F at the Σ3 (112) coherent twin (symmetric tilt about [11̄0]) in bcc Mo, interstitial site, solute coverage 1.37 atoms/nm² by PBEsol + Landauer transport (remark: the same calculation in r2SCAN missed its lab check on pure metals' clean boundaries) → RA_doped − RA_clean 0.121 fΩ m², RA product 0.763 fΩ m², mean electron reflectivity 48.6 %, area-normalized Landauer conductance 0.6373 ×10¹⁵ S/m²
interstitial carbon at an asymmetric 64° grain boundary in hexagonal close-packed ruthenium, boundary planes (8 9̄ 1 12)/(3 2 5̄ 1̄8), number 3 of 106 candidate sites, most stable first, ranked by a machine-learned force field, solute areal density 0.8 nm⁻² by PBEsol + Landauer transport (remark: the same calculation in r2SCAN missed its lab check on pure metals' clean boundaries) → RA_doped − RA_clean -0.010 fΩ m², RA product 0.682 fΩ m², ⟨R⟩ for electrons impinging from the (8 9̄ 1 12) grain 53.0 %, ⟨R⟩ for electrons impinging from the (3 2 5̄ 1̄8) grain 54.9 %, area-normalized Landauer conductance 0.7909 ×10¹⁵ S/m²
interstitial C at the asymmetric 52.2° grain boundary (3 -4 0)/(2 -11 10) (Σ75) in fcc Cu, site ranked 1 of 70 from the most stable by a learned potential, 1.04 solute atoms per nm² by LAK + Landauer transport (remark: the same calculation in r2SCAN missed its lab check on pure metals' clean boundaries) → RA_doped − RA_clean 0.065 fΩ m², RA product 0.267 fΩ m², mean electron reflectivity 23.7 %, area-normalized Landauer conductance 0.8896 ×10¹⁵ S/m²
NiAl (CsCl structure) Σ3 (112)[11̄0] STGB containing S substituted for Al, segregant areal density 2.49 nm^-2 by r2SCAN + Landauer transport (remark: this method missed its lab check on pure metals' clean boundaries; may not be converged) → RA_doped − RA_clean 0.37 fΩ m², RA product 0.660 fΩ m², mean electron reflectivity 40.9 %, area-normalized Landauer conductance 0.6188 ×10¹⁵ S/m²
Mo solute at the Ir Σ5(210)[001] STGB (fcc), substituted for Ir, areal solute concentration 6.05 atoms/nm² by LAK + Landauer transport (remark: the same calculation in r2SCAN missed its lab check on pure metals' clean boundaries; may not be converged) → RA_doped − RA_clean 0.575 fΩ m², RA product 1.06 fΩ m², mean electron reflectivity 68.2 %, area-normalized Landauer conductance 0.6432 ×10¹⁵ S/m²
Mg on the Sc site at the Σ5 (210)[001] symmetric tilt grain boundary of L1_2 Al₃Sc, segregant areal density 0.89 nm^-2 by LAK + Landauer transport (remark: the same calculation in r2SCAN missed its lab check on pure metals' clean boundaries; may not be converged) → RA_doped − RA_clean 0.25 fΩ m², RA product 1.81 fΩ m², mean electron reflectivity 51.0 %, area-normalized Landauer conductance 0.2814 ×10¹⁵ S/m²
RuAl (CsCl structure) Σ3 (111)[11̄0] STGB containing Co substituted for Ru, segregant areal density 1.62 nm^-2 by LDA + Landauer transport (remark: the same calculation in r2SCAN missed its lab check on pure metals' clean boundaries; the functionals differ widely on the added resistance; what a magnetic solute adds depends strongly on the functional; the functionals differ on the solute's moment; may not be converged; its magnetic state is unsure) → RA_doped − RA_clean -0.18 fΩ m², RA product 1.31 fΩ m², mean electron reflectivity 64.6 %, area-normalized Landauer conductance 0.4923 ×10¹⁵ S/m²